Q: What does r²SCAN+rVV10 give for non-polar orthorhombic (Pbcn) HfO2 with Nb on 6.25% of the cation sites and N on 3.12% of the anion sites (stress-free, one quasi-random Hf30Nb2O62N2 cell)?
A: The effective coordination number of N is 2.3 and the mean bond length of N is 1.965 Å.

Task: estimate the r²SCAN+rVV10 result for rock salt AlN with Zn on 16.7% of the cation sites and Hf on 16.7% of the cation sites (stress-free, one quasi-random Al32Zn8Hf8N48 cell).
Answer: effective coordination number of N 5.7 and mean bond length of N 2.083 Å

Task: estimate the r²SCAN+rVV10 result for GaN (wurtzite), Ca content 16.7% and Ti content 16.7% of cation sites ((0001) film at -2% biaxial strain, one quasi-random Ga32Ca8Ti8N48 cell).
Answer: effective coordination number of N 3.6 and mean bond length of N 1.948 Å

Q: What does r²SCAN+rVV10 give for layered hexagonal Al0.75Sc0.25N (layers constrained to be planar) co-doped with 4.17% Be on the cation sublattice and 4.17% O on the anion sublattice (stress-free, one quasi-random Al34Sc12Be2N46O2 cell)?
A: The effective coordination number of N is 4.5, the mean bond length of N is 1.982 Å, the effective coordination number of O is 3.5 and the mean bond length of O is 1.959 Å.

Task: estimate the r²SCAN+rVV10 result for layered hexagonal GaN co-doped with 12.5 cat% Sr and 12.5 cat% Ti, held flat (stress-free, one quasi-random Ga36Sr6Ti6N48 cell).
Answer: effective coordination number of N 3.4 and mean bond length of N 1.973 Å

Q: What does r²SCAN+rVV10 give for wurtzite GaN with Zn on 4.17% of the cation sites and Sn on 4.17% of the cation sites (stress-free, one quasi-random Ga44Zn2Sn2N48 cell)?
A: The effective coordination number of N is 4.0 and the mean bond length of N is 1.952 Å.

Task: estimate the r²SCAN+rVV10 result for AlN (wurtzite), Ga content 4.17% and La content 4.17% of cation sites (stress-free, one quasi-random Al44Ga2La2N48 cell).
Answer: effective coordination number of N 3.9 and mean bond length of N 1.901 Å

Q: What does r²SCAN+rVV10 give for wurtzite Al0.67Sc0.33N in which Zn replaces 6.25% of the cations and 2.08% of the N sites are left vacant for charge compensation (stress-free, one quasi-random Al29Sc16Zn3N47 cell)?
A: The effective coordination number of N is 3.8 and the mean bond length of N is 1.948 Å.

Task: estimate the r²SCAN+rVV10 result for zinc blende Al0.75Sc0.25N with Be on 6.25% of the cation sites and compensating vacancies on 2.08% of the N sites (stress-free, one quasi-random Al33Sc12Be3N47 cell).
Answer: effective coordination number of N 3.8 and mean bond length of N 1.914 Å

Task: estimate the r²SCAN+rVV10 result for Mg/Si co-doped zinc-blende GaN (4.17% Mg and 4.17% Si, as fractions of cation sites) (stress-free, one quasi-random Ga44Mg2Si2N48 cell).
Answer: effective coordination number of N 3.9 and mean bond length of N 1.935 Å

Task: estimate the r²SCAN+rVV10 result for wurtzite AlN with Ga on 8.33% of the cation sites and Gd on 8.33% of the cation sites (stress-free, one quasi-random Al40Ga4Gd4N48 cell).
Answer: effective coordination number of N 3.8 and mean bond length of N 1.911 Å

Q: What does r²SCAN+rVV10 give for zinc blende GaN with Zn on 25% of the cation sites and Nb on 12.5% of the cation sites (stress-free, one quasi-random Ga30Zn12Nb6N48 cell)?
A: The effective coordination number of N is 3.9 and the mean bond length of N is 1.964 Å.

Task: estimate the r²SCAN+rVV10 result for AlN (wurtzite), Li content 2.08% and Hf content 4.17% of cation sites (stress-free, one quasi-random Al45Hf2LiN48 cell).
Answer: effective coordination number of N 4.0 and mean bond length of N 1.898 Å

Task: estimate the r²SCAN+rVV10 result for GaN (wurtzite), Sr content 8.33% and Si content 8.33% of cation sites (stress-free, one quasi-random Ga40Sr4Si4N48 cell).
Answer: effective coordination number of N 3.6 and mean bond length of N 1.928 Å

Task: estimate the r²SCAN+rVV10 result for AlN (wurtzite), Be content 16.7% and Si content 16.7% of cation sites (stress-free, one quasi-random Al32Be8Si8N48 cell).
Answer: effective coordination number of N 3.8 and mean bond length of N 1.837 Å

Task: estimate the r²SCAN+rVV10 result for GaN (wurtzite), Zn content 12.5% and Si content 12.5% of cation sites (stress-free, one quasi-random Ga36Zn6Si6N48 cell).
Answer: effective coordination number of N 3.8 and mean bond length of N 1.911 Å